Simulation summary

Compound; Space group; System; Functional; Result
Sr₂ScO₄; I4/mmm, #139; -; HSE12s; "elastic constant C44 41.84 GPa; Poisson's ratio (Hill average) 0.294; longitudinal speed of sound in a polycrystal 6.446 km/s; transverse speed of sound in a polycrystal 3.479 km/s; elastic Debye temperature 470.2 K"
Hf₃CN₂; Immm, #71; in the Ti₃CN₂ lattice; BEEF-vdW; density of states within about 0.2 eV of the Fermi level 0.218 states/eV per atom